Computed values

Compound, Symmetry, System, Functional, Remark, Result
Rh4MgGe6, I-42m, "neutral N in an interstitial position (N(i)), 33-atom supercell", rMS-RPBEl, -, density of states N(E) averaged over approximately EF ± 0.4 eV 0.229 states/eV per atom
Ir3LuB2, P6/mmm, -, vdW-DF, -, density of states N(E) averaged over approximately EF ± 0.4 eV 0.332 states/eV per atom
Pt5Ba2Si, I4mm, "Pb substitutional on Si (PbSi), 1/4 substitution", rev-vdW-DF2, -, density of states N(E) averaged over approximately EF ± 0.4 eV 0.394 states/eV per atom
CaCu4Al8, C2/m, "Sn substituting for Al (14-fold site), 1 in 16", DFT-HSE06, -, density of states N(E) averaged over approximately EF ± 0.4 eV 0.213 states/eV per atom
L12 Fe3Ge, -, "Bi substitutional on Fe (BiFe), with 8.33% bismuth", HSEsol, -, density of states N(E) averaged over approximately EF ± 0.4 eV 0.285 states/eV per atom; degree of spin polarisation around EF -20.79 %; total magnetization of the cell 32.64 Bohr magnetons; max. atomic spin moment ms 3.114 Bohr magnetons
Ba8Au2P, C2/m, -, DFT-PBEsol, -, density of states N(E) averaged over approximately EF ± 0.4 eV 1.199 states/eV per atom
Ni2ZrSi2, I4/mmm, "Ag substitutional on Ni (AgNi), 1/10 substitution", mBEEF, -, density of states N(E) averaged over approximately EF ± 0.4 eV 0.522 states/eV per atom
ordered Ge0.5Si3.5C, R3m, -, DFT-HSE06, -, density of states N(E) averaged over approximately EF ± 0.4 eV 0.037 states/eV per atom
In3Se4, -, sheet, BLYP, -, density of states N(E) averaged over approximately EF ± 0.4 eV 0.230 states/eV per atom
Z-phase TaCrN, P4/nmm, -, DFT-r2SCAN, -, density of states N(E) averaged over approximately EF ± 0.4 eV 0.343 states/eV per atom; GH 192.7 GPa; isotropic Young's modulus in the Voigt–Reuss–Hill (VRH) scheme 481.3 GPa; elastic stiffness constant C11 633.8 GPa; elastic stiffness constant C12 252.5 GPa; elastic stiffness constant C13 152.8 GPa
CoPdO2 delafossite, -, "Nb substitutional on Pd (NbPd), 1/7 substitution", r2SCAN+rVV10, -, density of states N(E) averaged over approximately EF ± 0.4 eV 0.239 states/eV per atom
Sc3Te4, Cmmm, "neutral Te on the Sc site (TeSc) (site 2 of 2), 28-atom supercell", r2SCAN+SOC, -, density of states N(E) averaged over approximately EF ± 0.4 eV 0.243 states/eV per atom
Ti4MoNi, P4/mmm, -, DFT-PBEsol, -, density of states N(E) averaged over approximately EF ± 0.4 eV 1.346 states/eV per atom
LaPdIn4Ga2, P4/mmm, "Mg substituting for In, 1 in 16", DFT-PBEsol, -, density of states N(E) averaged over approximately EF ± 0.4 eV 0.305 states/eV per atom
NbBaAs, P4/nmm, "neutral As vacancy (VAs), 48-atom supercell", DFT-PBEsol, -, density of states N(E) averaged over approximately EF ± 0.4 eV 0.550 states/eV per atom
Al3Zn4, P6_3/m, "neutral Zn on the Al site (ZnAl), 28-atom supercell", DFT (LDA), -, density of states N(E) averaged over approximately EF ± 0.4 eV 0.345 states/eV per atom
SrMg4Zn, Pmma, "neutral Sr-on-Mg antisite (next to 8 Mg, 2 Sr and 2 Zn), 24-atom cell", HSEsol, -, density of states N(E) averaged over approximately EF ± 0.4 eV 0.423 states/eV per atom
6R-TaSe2, R3m, "Hf substituting for Ta (site 2 of 2), 25% Hf", r2SCAN+rVV10, -, density of states N(E) averaged over approximately EF ± 0.4 eV 0.488 states/eV per atom
Sn2Ta, I4/mcm, -, r2SCAN+SOC, -, density of states N(E) averaged over approximately EF ± 0.4 eV 0.525 states/eV per atom
ordered Sn0.375Ge0.625, P-43m, -, DFT (LDA), -, density of states N(E) averaged over approximately EF ± 0.4 eV 0.063 states/eV per atom
Co5B2Si, Fmmm, "Pt substitutional on Co (PtCo) (3-fold site), 1/20 substitution", DFT-HSE06, "doubtful: the cells may be in different spin or electronic states, so their differences needn't come from the stated change", density of states N(E) averaged over approximately EF ± 0.4 eV 0.137 states/eV per atom; degree of spin polarisation around EF 37.24 %; total magnetization of the cell 29 Bohr magnetons; max. atomic spin moment ms 1.870 Bohr magnetons
ZnNi2Sc, P4/mmm, "neutral Ni vacancy (VNi), 32-atom supercell", DFT-PBEsol, -, density of states N(E) averaged over approximately EF ± 0.4 eV 0.452 states/eV per atom
ordered In0.8Ga0.2Te0.6Se0.4, C2/m, "neutral Ga on the In site (GaIn) (site 1 of 2), 30-atom supercell", DFT-PBEsol, -, density of states N(E) averaged over approximately EF ± 0.4 eV 0.434 states/eV per atom
MnTa5, Cmmm, -, mBEEF, -, density of states N(E) averaged over approximately EF ± 0.4 eV 0.955 states/eV per atom
Ge4C, P-1, -, GFN1-xTB (tight binding), -, density of states N(E) averaged over approximately EF ± 0.4 eV 0.065 states/eV per atom
Al3FeTi3Si2, P31m, "Ni substitutional on Si (NiSi), 1/6 substitution", HSE12s, -, density of states N(E) averaged over approximately EF ± 0.4 eV 0.371 states/eV per atom
PtTe5, Cmmm, "Sb substitutional on Pt (SbPt), 1/6 substitution", optPBE-vdW, doubtful, density of states N(E) averaged over approximately EF ± 0.4 eV 0.325 states/eV per atom
CuAgBa2, R3m, "neutral Cu vacancy (VCu), 28-atom supercell", DFT-PBEsol, -, density of states N(E) averaged over approximately EF ± 0.4 eV 0.793 states/eV per atom
Ga2AgLa2, C2/m, "neutral Ga vacancy (VGa) (9-fold site), 30-atom supercell", DFT-r2SCAN, -, density of states N(E) averaged over approximately EF ± 0.4 eV 0.762 states/eV per atom
Heusler AlCo2Ta, -, "In substitutional on Ta (InTa), 1/8 substitution", DFT-PBEsol, -, density of states N(E) averaged over approximately EF ± 0.4 eV 0.561 states/eV per atom; degree of spin polarisation around EF 1.63 %; total magnetization of the cell 13.34 Bohr magnetons; max. atomic spin moment ms 0.936 Bohr magnetons
Ta3BaK2O9, P-3m1, "W substitutional on Ta (WTa) (site 2 of 2), 1/6 substitution", DFT-PBEsol, -, density of states N(E) averaged over approximately EF ± 0.4 eV 0.163 states/eV per atom
PdPt2Ge, Fmmm, -, r2SCAN+D3(BJ)+SOC, -, density of states N(E) averaged over approximately EF ± 0.4 eV 0.339 states/eV per atom